Simulation summary

Crystal & Symmetry & Theory & Result \\
\hline
Rb$_{4}$Cs$_{2}$SbP & R$\bar{3}$m, #166 & HSE06 & theoretical minimum direct band gap 1.71 eV \\
CsTlF2 & R-3m & HSE06 & theoretical minimum direct band gap 5.07 eV; density 6.18 g/cm3 \\
Li$_{4}$SbS$_{2}$I$_{3}$ & P2$_{1}$, #4 & HSE06 & theoretical minimum direct band gap 2.89 eV \\
RbKPdI6 & I-4 & HSEsol & theoretical minimum direct band gap 1.08 eV; density 4.93 g/cm3; decomposition energy ΔE$_{d}$ (compound minus competing phases) 24 meV/atom \\
NaOCN & Pnma & PBE & theoretical minimum direct band gap 4.75 eV \\
potassium hexachloroplumbate & P2$_{1}$/c, #14 & r2SCAN+rVV10 & theoretical minimum direct band gap 1.94 eV \\
Li5GaS4 & P21/m & HSE06 & theoretical minimum direct band gap 4.18 eV \\
VOsLi$_{2}$O$_{6}$ & R3, #146 & r2SCAN+U & theoretical minimum direct band gap 0.62 eV \\
PdFe$_{2}$BaO$_{5}$ & Pmma, #51 & r2SCAN+U & theoretical minimum direct band gap 2.08 eV \\
ZrBa$_{2}$B$_{4}$O$_{10}$ & C2, #5 & r²SCAN & theoretical minimum direct band gap 3.97 eV \\
tetragonal Li$_{2}$LuYF$_{8}$ & I$\bar{4}$, no. 82 & HSE06 & theoretical minimum direct band gap 10.17 eV; density 5.04 g/cm3; decomposition energy ΔE$_{d}$ (compound minus competing phases) 0 meV/atom \\
FeTlS$_{2}$ & Cc, #9 & r²SCAN & theoretical minimum direct band gap 1.15 eV \\
PtPbF$_{4}$ & I4/mcm, #140 & HSE06 & theoretical minimum direct band gap 3.67 eV; density 8.15 g/cm3 \\
AuRb$_{3}$Se$_{2}$ & R$\bar{3}$c, #167 & PBE & theoretical minimum direct band gap 1.94 eV \\
URbF$_{4}$ & P2$_{1}$/m, #11 & r²SCAN & theoretical minimum direct band gap 1.36 eV \\
plutonium sesquioxide & P$\bar{3}$m1, #164 & r²SCAN & theoretical minimum direct band gap 0.47 eV \\
bismuth arsenate & I4$_{1}$/a, #88 & HSE06 & theoretical minimum direct band gap 4.57 eV \\
Cd$_{2}$BaSb$_{2}$ & P$\bar{3}$m1, #164 & HSEsol & theoretical minimum direct band gap 0.54 eV; density 6.40 g/cm3; decomposition energy ΔE$_{d}$ (compound minus competing phases) -64 meV/atom \\
Ti$_{2}$Cu$_{3}$F$_{14}$ & P$\bar{1}$, #2 & r2SCAN+U & theoretical minimum direct band gap 1.38 eV \\
PtMg$_{3}$O$_{5}$ & C2/m, #12 & HSE06 & theoretical minimum direct band gap 4.01 eV \\
molybdenum pentoxide & C2/c, #15 & HSE06 & theoretical minimum direct band gap 1.29 eV; density 4.31 g/cm3 \\
SnCa$_{2}$Br$_{6}$ & P$\bar{3}$m1, #164 & HSE06 & theoretical minimum direct band gap 2.98 eV \\
beta-zinc pyrovanadate & - & HSE06 & theoretical minimum direct band gap 3.81 eV \\
LiNaSe & Pnma, #62 & HSE06 & theoretical minimum direct band gap 3.50 eV \\